DFT results

HSE06 on r2SCAN geometries gives an In atom (with a share of the trapped electrons; neighbours O at 2.05, 2.09, 2.15 and 2.23 Å; nearest metal In at 2.91 Å; 2.16 Å from the defect) at an O vacancy with one H 2.6 Å away (charge -1; as H on metal; the missing O was bonded to 3 In and 1 Ga; the metals nearest to the vacant site are In at 1.7 Å, Ga at 2.2 Å, In at 2.2 Å, Ga at 2.5 Å and Ga at 3.5 Å) in amorphous In-Ga oxide (In:Ga = 2:1) (remark: such values missed their lab check, which had only other elements; a learned potential made the glass; metals trap two of the electrons, and in HSE06 such forms are almost never as stable as charge +1; the sign means little, as η is near 1) a nuclear quadrupole interaction constant C_Q(¹¹⁵In) of 147 MHz and a quadrupolar asymmetry parameter ηQ of 0.87. r2SCAN with semicore states predicts that an In atom (bonded to 6 O at 2.05 to 2.48 Å) in amorphous In-Ga-Zn-O (In:Ga:Zn = 2:1:3) (quenched, defect-free, sample ID 7) (remark: such values missed their lab check, which had only other elements; a learned potential made the glass) has a nuclear quadrupole interaction constant C_Q(¹¹⁵In) of -368 MHz. r2SCAN meta-GGA predicts that an In atom (bonded to 6 O; 3.82 Å from the defect) at interstitial H (charge -1; as a hydroxyl; nearest metals Ga at 2.2 Å, Zn at 2.3 Å, In at 2.4 Å, In at 3.0 Å and In at 3.0 Å) in amorphous In-Ga-Zn oxide (In:Ga:Zn = 2:1:1) (remark: such values missed their lab check, which had only other elements; a learned potential made the glass; it may ionize in a larger cell; metals trap two of the electrons, and in HSE06 such forms are almost never as stable as charge +1) has a nuclear quadrupole interaction constant C_Q(¹¹⁵In) of -133 MHz and a quadrupolar asymmetry parameter ηQ of 0.81. r2SCAN meta-GGA gives an In atom (bonded to 5 O; 3.99 Å from the defect) at an O vacancy with one H 3.6 Å away (charge -1; as H on metal; the missing O was bonded to 2 In, 1 Ga and 1 Zn; the metals nearest to the vacant site are Zn at 1.8 Å, In at 1.8 Å, Zn at 2.5 Å, In at 2.7 Å and In at 3.5 Å) in amorphous In-Ga-Zn-O (In:Ga:Zn = 4:1:1) (remark: such values missed their lab check, which had only other elements; a learned potential made the glass; it may ionize in a larger cell; metals trap two of the electrons, and in HSE06 such forms are almost never as stable as charge +1) a nuclear quadrupole interaction constant C_Q(¹¹⁵In) of -258 MHz and a quadrupolar asymmetry parameter ηQ of 0.86. HSE06 on r2SCAN geometries gives an In atom (bonded to 5 O; 3.37 Å from the defect) at interstitial H (charge -1; as H on metal; nearest metals Ga at 1.6 Å, Zn at 2.7 Å, Ga at 3.1 Å, Ga at 3.2 Å and Zn at 3.3 Å) in amorphous In-Ga-Zn oxide (In:Ga:Zn = 1:4:1) (remark: such values missed their lab check, which had only other elements; a learned potential made the glass; usually not the lowest form at this charge) a nuclear quadrupole interaction constant C_Q(¹¹⁵In) of 247 MHz. r2SCAN with semicore states predicts that an In atom (bonded to 5 O at 2.04 to 2.28 Å) in a-InGaO (In:Ga = 1:5) (quenched, defect-free, sample ID 3) (remark: such values missed their lab check, which had only other elements; a learned potential made the glass; the sign means little, as η is near 1) has a nuclear quadrupole interaction constant C_Q(¹¹⁵In) of 286 MHz. LAK on r2SCAN geometries gives an In atom (bonded to 6 O; 2.97 Å from the defect) at interstitial H (charge +1; as a hydroxyl; nearest metals In at 2.4 Å, Zn at 2.5 Å, In at 2.6 Å, In at 2.7 Å and In at 3.0 Å) in amorphous In-Ga-Zn-O (In:Ga:Zn = 5:1:6) (remark: such values missed their lab check, which had only other elements; a learned potential made the glass) a nuclear quadrupole interaction constant C_Q(¹¹⁵In) of -137 MHz. LAK on r2SCAN geometries gives an In atom (bonded to 5 O at 2.04 to 2.25 Å) in amorphous In-Ga oxide (In:Ga = 1:2) (defect-free, quenched sample 6) (remark: such values missed their lab check, which had only other elements; a learned potential made the glass) a nuclear quadrupole interaction constant C_Q(¹¹⁵In) of -226 MHz. HSE06 on r2SCAN geometries predicts that an In atom (with a share of the trapped electrons; neighbours O at 2.09, 2.12, 2.27 and 2.38 Å; nearest metal In at 3.05 Å; 1.94 Å from the defect) at an O vacancy holding one H (charge -1; as H on metal; the missing O was bonded to 4 In; nearest metals In at 1.9 Å, In at 2.2 Å, In at 2.4 Å, In at 2.4 Å and In at 3.4 Å) in amorphous In2O3 (remark: such values missed their lab check, which had only other elements; a learned potential made the glass; it may ionize in a larger cell; metals trap two of the electrons, and in HSE06 such forms are almost never as stable as charge +1; includes a lasting rearrangement of the glass; the sign means little, as η is near 1) has a nuclear quadrupole interaction constant C_Q(¹¹⁵In) of -191 MHz and a quadrupolar asymmetry parameter ηQ of 0.95. LAK on r2SCAN geometries predicts that an In atom (bonded to 6 O; 3.83 Å from the defect) at interstitial H (charge -1; as H on metal; nearest metals Zn at 1.6 Å, Zn at 1.6 Å, In at 2.9 Å, In at 2.9 Å and In at 3.2 Å) in a-InZnO (In:Zn = 1:1) (remark: such values missed their lab check, which had only other elements; a learned potential made the glass; usually not the lowest form at this charge; includes a lasting rearrangement of the glass) has a nuclear quadrupole interaction constant C_Q(¹¹⁵In) of 296 MHz. r2SCAN meta-GGA predicts that an In atom (bonded to 6 O; to 5 O without the defect; 3.58 Å from the defect) at interstitial H (charge +1; as a hydroxyl; nearest metals Ga at 2.5 Å, In at 2.6 Å, In at 2.6 Å, In at 2.8 Å and Zn at 3.2 Å) in amorphous In-Ga-Zn-O (In:Ga:Zn = 2:3:1) (remark: such values missed their lab check, which had only other elements; a learned potential made the glass; includes a lasting rearrangement of the glass) has a nuclear quadrupole interaction constant C_Q(¹¹⁵In) of 246 MHz and a quadrupolar asymmetry parameter ηQ of 0.13. HSE06 on r2SCAN geometries gives an In atom (bonded to 5 O; to 6 O without the defect; 2.61 Å from the defect) at interstitial H (charge -1; as a hydroxyl; nearest metals In at 2.5 Å, Zn at 2.5 Å, In at 2.6 Å, In at 2.7 Å and In at 3.0 Å) in a-InZnO (In:Zn = 2:1) (remark: such values missed their lab check, which had only other elements; a learned potential made the glass; it may ionize in a larger cell; metals trap two of the electrons, and in HSE06 such forms are almost never as stable as charge +1) a nuclear quadrupole interaction constant C_Q(¹¹⁵In) of 266 MHz. LAK on r2SCAN geometries predicts that an In atom (neighbours O at 2.11, 2.14, 2.20, 2.21 and 2.39 Å; H at 1.85 Å; nearest metal Ga at 3.23 Å; 1.85 Å from the defect) at an O vacancy holding two H (charge 0; as two H on metals; the missing O was bonded to 3 In and 1 Ga; nearest metals Ga at 2.1 Å, In at 2.2 Å, In at 2.2 Å, In at 2.3 Å and In at 3.6 Å) in a-InGaO (In:Ga = 3:1) (remark: such values missed their lab check, which had only other elements; a learned potential made the glass) has a nuclear quadrupole interaction constant C_Q(¹¹⁵In) of 197 MHz and a quadrupolar asymmetry parameter ηQ of 0.78. r2SCAN with semicore states predicts that an In atom (bonded to 6 O at 2.13 to 2.28 Å) in amorphous In-Ga-Zn-O (In:Ga:Zn = 2:1:2) (quenched, defect-free, sample ID 6) (remark: such values missed their lab check, which had only other elements; a learned potential made the glass) has a nuclear quadrupole interaction constant C_Q(¹¹⁵In) of -113 MHz. LAK on r2SCAN geometries predicts that an In atom (bonded to 5 O at 2.01 to 2.17 Å) in a-InGaO (In:Ga = 1:1) (quenched, defect-free, sample ID 7) (remark: such values missed their lab check, which had only other elements; a learned potential made the glass) has a nuclear quadrupole interaction constant C_Q(¹¹⁵In) of -168 MHz. LAK on r2SCAN geometries gives an In atom (bonded to 6 O at 2.05 to 2.48 Å) in a-InZnO (In:Zn = 1:2) (quenched, defect-free, sample ID 7) (remark: such values missed their lab check, which had only other elements; a learned potential made the glass) a nuclear quadrupole interaction constant C_Q(¹¹⁵In) of -275 MHz. HSE06 on r2SCAN geometries predicts that an In atom (with a share of the trapped electrons; neighbours O at 2.10, 2.20 and 2.21 Å; nearest metal In at 2.86 Å; 1.7 Å from the defect) at an O vacancy with one H 3.1 Å away (charge -1; as H on metal; the missing O was bonded to 1 In, 1 Ga and 2 Zn; the metals nearest to the vacant site are In at 1.7 Å, In at 2.1 Å, Zn at 2.2 Å, Ga at 2.7 Å and Zn at 3.2 Å) in amorphous In-Ga-Zn-O (In:Ga:Zn = 1:1:2) (remark: such values missed their lab check, which had only other elements; a learned potential made the glass; metals trap two of the electrons, and in HSE06 such forms are almost never as stable as charge +1; includes a lasting rearrangement of the glass) has a nuclear quadrupole interaction constant C_Q(¹¹⁵In) of -268 MHz and a quadrupolar asymmetry parameter ηQ of 0.42. HSE06 on r2SCAN geometries gives an In atom (bonded to 5 O; to 6 O without the defect; 2.57 Å from the defect) at an O vacancy holding one H (charge -1; as H on metal; the missing O was bonded to 2 In and 2 Zn; nearest metals Zn at 1.8 Å, Zn at 2.0 Å, In at 2.1 Å, In at 2.6 Å and Zn at 3.8 Å) in a-InGaZnO₄ (remark: such values missed their lab check, which had only other elements; a learned potential made the glass; it may ionize in a larger cell; metals trap two of the electrons, and in HSE06 such forms are almost never as stable as charge +1) a nuclear quadrupole interaction constant C_Q(¹¹⁵In) of 298 MHz. LAK on r2SCAN geometries gives an In atom (bonded to 5 O and 1 H; to 6 O without the defect; 2.03 Å from the defect) at interstitial H (charge -1; as H on metal; nearest metals In at 1.9 Å, In at 2.0 Å, Zn at 2.7 Å, In at 2.9 Å and In at 3.5 Å) in a-InZnO (In:Zn = 5:1) (remark: such values missed their lab check, which had only other elements; a learned potential made the glass; usually not the lowest form at this charge; includes a lasting rearrangement of the glass) a nuclear quadrupole interaction constant C_Q(¹¹⁵In) of -95 MHz. r2SCAN meta-GGA predicts that an In atom (with a share of the trapped electrons; neighbours O at 2.09, 2.14, 2.15 and 2.23 Å; nearest metal Zn at 2.81 Å; 1.99 Å from the defect) at an O vacancy with one H 2.1 Å away (charge -1; as H on metal; the missing O was bonded to 2 In and 2 Zn; the metals nearest to the vacant site are Zn at 1.7 Å, In at 2.0 Å, Zn at 2.3 Å, In at 2.6 Å and Zn at 2.6 Å) in a-InZnO (In:Zn = 1:3) (remark: such values missed their lab check, which had only other elements; a learned potential made the glass; it may ionize in a larger cell; metals trap two of the electrons, and in HSE06 such forms are almost never as stable as charge +1) has a nuclear quadrupole interaction constant C_Q(¹¹⁵In) of 175 MHz and a quadrupolar asymmetry parameter ηQ of 0.40. r2SCAN meta-GGA predicts that an In atom (bonded to 5 O; 3.86 Å from the defect) at an O vacancy holding two H (charge 0; as two H on metals; the missing O was bonded to 4 In; nearest metals In at 2.1 Å, In at 2.2 Å, In at 2.5 Å, In at 2.5 Å and Ga at 3.6 Å) in amorphous In-Ga-Zn oxide (In:Ga:Zn = 3:1:2) (remark: such values missed their lab check, which had only other elements; a learned potential made the glass) has a nuclear quadrupole interaction constant C_Q(¹¹⁵In) of -184 MHz and a quadrupolar asymmetry parameter ηQ of 0.84. HSE06 on r2SCAN geometries gives an In atom (bonded to 5 O; 3.50 Å from the defect) at an O vacancy (charge 0; the missing O was bonded to 3 In; nearest metals In at 1.9 Å, In at 1.9 Å, In at 2.5 Å, In at 3.0 Å and Ga at 3.4 Å) in amorphous In-Ga-Zn-O (In:Ga:Zn = 3:2:1) (remark: such values missed their lab check, which had only other elements; a learned potential made the glass) a nuclear quadrupole interaction constant C_Q(¹¹⁵In) of 119 MHz. r2SCAN meta-GGA gives an In atom (with a share of the trapped electrons; neighbours O at 2.10, 2.20, 2.24 and 2.26 Å; nearest metal In at 2.75 Å; 2.78 Å from the defect) at an O vacancy holding one H (charge -1; as H on metal; the missing O was bonded to 4 In; nearest metals In at 2.0 Å, In at 2.4 Å, Zn at 2.6 Å, In at 2.8 Å and In at 2.8 Å) in amorphous In-Ga-Zn-O (In:Ga:Zn = 10:1:1) (remark: such values missed their lab check, which had only other elements; a learned potential made the glass; it may ionize in a larger cell; metals trap two of the electrons, and in HSE06 such forms are almost never as stable as charge +1; includes a lasting rearrangement of the glass) a nuclear quadrupole interaction constant C_Q(¹¹⁵In) of -262 MHz and a quadrupolar asymmetry parameter ηQ of 0.20. LAK on r2SCAN geometries gives an In atom (bonded to 6 O; 2.71 Å from the defect) at interstitial H (charge +1; as a hydroxyl; nearest metals Zn at 2.6 Å, In at 2.6 Å, In at 2.7 Å, In at 2.7 Å and In at 2.8 Å) in amorphous In-Ga-Zn-O (In:Ga:Zn = 5:1:3) (remark: such values missed their lab check, which had only other elements; a learned potential made the glass) a nuclear quadrupole interaction constant C_Q(¹¹⁵In) of -121 MHz. r2SCAN meta-GGA predicts that an In atom (with a share of the trapped electrons; neighbours O at 2.14, 2.20, 2.25, 2.26 and 2.27 Å; nearest metal Ga at 2.81 Å; 2.0 Å from the defect) at an O vacancy with one H 3.9 Å away (charge -1; as H on metal; the missing O was bonded to 1 In, 2 Ga and 1 Zn; the metals nearest to the vacant site are Ga at 1.8 Å, In at 2.0 Å, In at 2.2 Å, Zn at 2.5 Å and In at 3.2 Å) in amorphous In-Ga-Zn-O (In:Ga:Zn = 1:2:1) (remark: such values missed their lab check, which had only other elements; a learned potential made the glass; the structure isn't a minimum in HSE06; metals trap two of the electrons, and in HSE06 such forms are almost never as stable as charge +1; the sign means little, as η is near 1) has a nuclear quadrupole interaction constant C_Q(¹¹⁵In) of -108 MHz and a quadrupolar asymmetry parameter ηQ of 0.86.